Q: What does r²SCAN+rVV10 give for Rb2K3NaI6 [C2/m, No. 12]?
A: The mean Bader basin volume (Rb) is 29.5 Å³, the mean Bader basin volume (K) is 23.1 Å³, the mean Bader basin volume (Na) is 11.4 Å³ and the mean Bader basin volume (I) is 62.8 Å³.

Task: estimate the r²SCAN+rVV10 result for KTlPbSe2 [C2/m, No. 12].
Answer: mean Bader basin volume (K) 21.8 Å³, mean Bader basin volume (Tl) 33.8 Å³, mean Bader basin volume (Pb) 31.2 Å³ and mean Bader basin volume (Se) 38.8 Å³

Task: estimate the r²SCAN+rVV10 result for Sr2GeBr6 [P21/c].
Answer: mean Bader basin volume (Sr) 19.5 Å³, mean Bader basin volume (Ge) 16.9 Å³ and mean Bader basin volume (Br) 36.2 Å³

Task: estimate the r²SCAN+rVV10 result for CsAcSiSe4 [P21/m].
Answer: mean Bader basin volume (Cs) 39.2 Å³, mean Bader basin volume (Ac) 25.4 Å³, mean Bader basin volume (Si) 7.9 Å³ and mean Bader basin volume (Se) 37.9 Å³

Q: What does r²SCAN+rVV10 give for CsCdAlSb2 [Cmme, No. 67]?
A: The mean Bader basin volume (Cs) is 41.2 Å³, the mean Bader basin volume (Cd) is 28.0 Å³, the mean Bader basin volume (Al) is 10.9 Å³ and the mean Bader basin volume (Sb) is 48.7 Å³.

Q: What does r²SCAN give for Mn2Fe3Al3 [Immm, No. 71]?
A: The mean Bader basin volume (Mn) is 13.8 Å³, the mean Bader basin volume (Fe) is 15.6 Å³ and the mean Bader basin volume (Al) is 10.2 Å³.

Task: estimate the r²SCAN result for Sr2NiIr3Sn4 [P-4m2, No. 115].
Answer: mean Bader basin volume (Sr) 18.6 Å³, mean Bader basin volume (Ni) 17.2 Å³, mean Bader basin volume (Ir) 27.4 Å³ and mean Bader basin volume (Sn) 21.1 Å³

Q: What does r²SCAN give for Ba2RuIrO6 [R-3m, No. 166]?
A: The mean Bader basin volume (Ba) is 21.9 Å³, the mean Bader basin volume (Ru) is 10.1 Å³, the mean Bader basin volume (Ir) is 12.1 Å³ and the mean Bader basin volume (O) is 11.9 Å³.

Q: What does r²SCAN give for FePd8Ga2 [C2/m, No. 12]?
A: The mean Bader basin volume (Fe) is 11.2 Å³, the mean Bader basin volume (Pd) is 15.9 Å³ and the mean Bader basin volume (Ga) is 11.2 Å³.

Task: estimate the r²SCAN result for Y4Co3Al16 [P4/mmm, No. 123].
Answer: mean Bader basin volume (Y) 15.4 Å³, mean Bader basin volume (Co) 29.3 Å³ and mean Bader basin volume (Al) 15.6 Å³

Q: What does r²SCAN+rVV10 give for Ba2ScGaTe5 [Cmc21, No. 36]?
A: The mean Bader basin volume (Ba) is 28.2 Å³, the mean Bader basin volume (Sc) is 12.2 Å³, the mean Bader basin volume (Ga) is 17.9 Å³ and the mean Bader basin volume (Te) is 44.3 Å³.

Q: What does r²SCAN give for Ca2CuAu3Al4 [P-4m2, No. 115]?
A: The mean Bader basin volume (Ca) is 14.1 Å³, the mean Bader basin volume (Cu) is 21.0 Å³, the mean Bader basin volume (Au) is 35.6 Å³ and the mean Bader basin volume (Al) is 9.9 Å³.

Task: estimate the r²SCAN+U result for CrF2 [P21/c, No. 14].
Answer: mean Bader basin volume (Cr) 11.2 Å³ and mean Bader basin volume (F) 14.0 Å³

Task: estimate the r²SCAN result for NbAg2Zn3 [P4/mmm, No. 123].
Answer: mean Bader basin volume (Nb) 16.4 Å³, mean Bader basin volume (Ag) 17.5 Å³ and mean Bader basin volume (Zn) 14.2 Å³

Q: What does r²SCAN give for V2WCr [Immm, No. 71]?
A: The mean Bader basin volume (V) is 11.1 Å³, the mean Bader basin volume (W) is 18.9 Å³ and the mean Bader basin volume (Cr) is 12.4 Å³.

Task: estimate the r²SCAN+rVV10 result for KTlMgBr4 [P21/m, No. 11].
Answer: mean Bader basin volume (K) 22.0 Å³, mean Bader basin volume (Tl) 32.6 Å³, mean Bader basin volume (Mg) 6.3 Å³ and mean Bader basin volume (Br) 43.0 Å³

Task: estimate the r²SCAN result for HfTiIn2 [P4/mmm, No. 123].
Answer: mean Bader basin volume (Hf) 18.5 Å³, mean Bader basin volume (Ti) 14.1 Å³ and mean Bader basin volume (In) 24.3 Å³

Task: estimate the r²SCAN result for La2Ir3CuSn4 [P-4m2].
Answer: mean Bader basin volume (La) 22.5 Å³, mean Bader basin volume (Ir) 26.1 Å³, mean Bader basin volume (Cu) 16.4 Å³ and mean Bader basin volume (Sn) 20.2 Å³

Q: What does r²SCAN give for V3Rh2Ir3 [Immm, No. 71]?
A: The mean Bader basin volume (V) is 9.0 Å³, the mean Bader basin volume (Rh) is 14.5 Å³ and the mean Bader basin volume (Ir) is 17.8 Å³.

Q: What does r²SCAN give for Sc2RuIn [P4/mmm, No. 123]?
A: The mean Bader basin volume (Sc) is 11.3 Å³, the mean Bader basin volume (Ru) is 25.9 Å³ and the mean Bader basin volume (In) is 28.7 Å³.

Task: estimate the r²SCAN result for Sc3SbP [Pmmn, No. 59].
Answer: mean Bader basin volume (Sc) 13.2 Å³, mean Bader basin volume (Sb) 39.6 Å³ and mean Bader basin volume (P) 30.0 Å³

Task: estimate the r²SCAN result for Na2CdThS4 [P2/m, No. 10].
Answer: mean Bader basin volume (Na) 9.4 Å³, mean Bader basin volume (Cd) 17.4 Å³, mean Bader basin volume (Th) 20.5 Å³ and mean Bader basin volume (S) 32.2 Å³

Q: What does r²SCAN+rVV10 give for Cs4I3Cl [Cmmm, No. 65]?
A: The mean Bader basin volume (Cs) is 41.9 Å³, the mean Bader basin volume (I) is 62.8 Å³ and the mean Bader basin volume (Cl) is 43.5 Å³.

Task: estimate the r²SCAN+rVV10 result for Li2SeCl6 [R-3].
Answer: mean Bader basin volume (Li) 3.5 Å³, mean Bader basin volume (Se) 13.4 Å³ and mean Bader basin volume (Cl) 28.9 Å³